{"compound": "RaHN", "space_group": "I4mm", "method": "rSCAN", "computed maximum gap around the Fermi energy [eV]": 1.211, "computed E_LUMO − E_HOMO [eV]": 1.211}
{"compound": "In₃Ga₂Al₂As₇", "space_group": "P1", "system": "neutral Ga self-interstitial (Gaᵢ), 28-atom cell", "method": "r2SCAN+rVV10", "computed maximum gap around the Fermi energy [eV]": 0.564, "computed E_LUMO − E_HOMO [eV]": 0.000}
{"compound": "ZrS", "space_group": "I4₁md", "method": "evGW0@r2SCAN", "remark": "doubtful", "computed maximum gap around the Fermi energy [eV]": 0.229, "computed E_LUMO − E_HOMO [eV]": 0.229, "observed": "ZrS (NaCl type, Fm-3m): band gap 0 eV (a metal, no gap)"}
{"compound": "Sc₃In₂Al₃N₈", "space_group": "P2/m", "method": "DD-r2SCANH", "computed maximum gap around the Fermi energy [eV]": 2.891, "computed E_LUMO − E_HOMO [eV]": 2.891}
{"compound": "ordered Mg₀.₅Hg₀.₅Se", "space_group": "P1", "system": "neutral vacancy on the Se sublattice (V_Se) (site 2 of 4), 32-atom cell", "method": "evGW0@r2SCAN", "computed maximum gap around the Fermi energy [eV]": 2.049, "computed E_LUMO − E_HOMO [eV]": 2.049}
{"compound": "Ba₅Bi₂O₂", "space_group": "P4/mmm", "method": "DD-r2SCANH", "computed maximum gap around the Fermi energy [eV]": 0.982, "computed E_LUMO − E_HOMO [eV]": 0.982}
{"compound": "BaFe₂F₈", "space_group": "C2", "system": "Cl atom occupying a F lattice site (Cl_F) (site 2 of 4), 1 in 24", "method": "DFT (PBEsol)", "computed maximum gap around the Fermi energy [eV]": 1.256, "computed E_LUMO − E_HOMO [eV]": 1.256}
{"compound": "1T-SnSe2", "space_group": "P-3m1", "system": "Hf substituting for Sn, 11.1% Hf", "method": "HSE06+D3", "computed maximum gap around the Fermi energy [eV]": 1.279, "computed E_LUMO − E_HOMO [eV]": 1.279, "observed": "undoped SnSe2 (CdI2 type (C6), P-3m1): band gap 1.0 eV (indirect)"}